{"compound": "tetragonal As2CaCrNi", "space_group": "I-4m2", "system": "W-on-Cr substitution, site fraction 1/5", "method": "r2SCAN+rVV10", "remark": "doubtful", "near-Fermi-level density of states (DOS, window half-width ≈ 0.4 eV) [states/eV per atom]": 0.384, "spin polarization near E_F [%]": 64.93, "total magnetic moment per cell [μB]": 10, "maximum local spin moment [μB]": 2.916}
{"compound": "cubic In5Sr", "space_group": "F-43m", "system": "Ag-on-In substitution (6-fold site), site fraction 1/20", "method": "HSE06", "remark": "doubtful", "near-Fermi-level density of states (DOS, window half-width ≈ 0.4 eV) [states/eV per atom]": 0.429}
{"compound": "tetragonal CoSiY", "space_group": "P4/nmm", "system": "Hf-on-Y substitution, site fraction 1/8", "method": "PBEsol", "near-Fermi-level density of states (DOS, window half-width ≈ 0.4 eV) [states/eV per atom]": 0.854}
{"compound": "tetragonal In2LaPd9", "space_group": "P4/mmm", "method": "PBEsol", "near-Fermi-level density of states (DOS, window half-width ≈ 0.4 eV) [states/eV per atom]": 0.680}